Simulation summary

Formula; Case; Method; Result
the transition state of the gas-phase abstraction Ti(CH3)2Cp2 + Cl → Ti(CH2)(CH3)Cp2 + HCl; doublet path; ωB97X-D3(BJ); "magnitude of the imaginary frequency 858 cm-1; total Hirshfeld charge on the first reactant's atoms 0.24 e; net spin population on the first reactant's atoms 0.72"
gas-phase protonolysis TS for Sn(OH)3Cl + H2O → Sn(OH)4 + HCl; on the S = 0 spin surface; ωB97X-D3(BJ); "magnitude of the imaginary frequency 454 cm-1; total Hirshfeld charge on the first reactant's atoms -0.04 e"